[r²SCAN] MnFe5Pd2 (space group Pmmm), +2% biaxial strain in the (001) plane, other dimensions held: average nearest-neighbor distance = 2.578 angstrom, smallest first-neighbour distance of iron = 2.540 angstrom, longest Fe bond length in the first coordination shell = 3.276 angstrom
[r²SCAN+rVV10] Pb5Se2I6 (space group C2/m, monoclinic), with the lattice vectors of Pb5S2I6: average nearest-neighbor distance = 3.049 angstrom, mean Se-site bond distance (CN = 4) = 2.850 angstrom
[r²SCAN] Mn5Si3 (space group P6_3/mcm, hexagonal), ε_biax = +1% in the (0001) plane, all other strains zero: average nearest-neighbor distance = 2.302 angstrom, smallest first-neighbour distance of manganese = 2.264 angstrom, longest Mn bond length in the first coordination shell = 2.855 angstrom
[r²SCAN] Sn6S5 (space group C2/m, monoclinic), uniaxial strain ∥ [001]: +1.6%, transverse dimensions constant: average nearest-neighbor distance = 2.664 angstrom, smallest first-neighbour distance of sulfur = 2.635 angstrom, longest S bond length in the first coordination shell = 3.381 angstrom
[r²SCAN] InGaSb2 (space group P4/mmm, tetragonal), uniaxial strain ∥ [110]: +3%, transverse dimensions constant: average nearest-neighbor distance = 2.961 angstrom, smallest first-neighbour distance of antimony = 2.961 angstrom, longest Sb bond length in the first coordination shell = 3.050 angstrom
[r²SCAN] NbVRu4Zn2 (space group P4/mmm, tetragonal), uniaxial strain ∥ [110]: +1%, transverse dimensions constant: average nearest-neighbor distance = 2.622 angstrom, smallest first-neighbour distance of niobium = 2.665 angstrom, longest Nb bond length in the first coordination shell = 2.682 angstrom
[GGA-PBEsol] Co2Ni2GaSb (space group P-6m2, hexagonal), with the lattice vectors of Co2Au2GaSb: average nearest-neighbor distance = 2.492 angstrom, mean Ni-site bond distance (CN = 14) = 2.845 angstrom
[r²SCAN] B20 NiSi (space group P213), +1.5% shear strain between [001] and [110]: average nearest-neighbor distance = 2.334 angstrom, smallest first-neighbour distance of nickel = 2.324 angstrom, longest Ni bond length in the first coordination shell = 2.427 angstrom
[HSE] Ba2MgF6 (space group I4/mmm), +2.25% shear strain between [001] and [100]: average nearest-neighbor distance = 2.239 angstrom, smallest first-neighbour distance of barium = 2.581 angstrom, longest Ba bond length in the first coordination shell = 3.271 angstrom
[GGA-PBEsol] Co2FeNiS6 (space group R3, rhombohedral), uniaxial strain ∥ [0001]: +1.5%, transverse dimensions constant: average nearest-neighbor distance = 2.192 angstrom, smallest first-neighbour distance of cobalt = 2.186 angstrom, longest Co bond length in the first coordination shell = 2.279 angstrom
[GGA-PBEsol] NbO2, free-standing 2D crystal: average nearest-neighbor distance = 2.061 angstrom, thickness between the outermost atoms = 2.187 angstrom, unit-cell parameter a = 3.027 angstrom, mean Nb-site bond distance (CN = 6) = 2.061 angstrom
[HSE] Cd2MgSe3 (space group Immm), on the lattice of Ca2MgSe3: average nearest-neighbor distance = 2.862 angstrom, mean Cd-site bond distance (CN = 6) = 2.912 angstrom